Calculated properties

When the reaction GeH4(g) + H* → GeH3* + H2(g) (exchange with a surface group; the molecule's Ge atom gives one of its own H atoms to the leaving group, and takes the surface's) at a surface Si atom on hydrogen-terminated Si(001)-2×1 surface, in-plane strain +1.5% (positive = tensile) (surface cell area 2.44 nm²) is calculated with r²SCAN+rVV10 (remark: not checked against measurements), the adsorption energy before reaction (negative if bound) is -0.20 eV, the reaction energy (from the separated reactants to the separated products) is -0.30 eV, the reaction energy (from the separated reactants to the adsorbed products, before desorption) is -0.32 eV and the desorption energy of the gaseous product is 0.02 eV.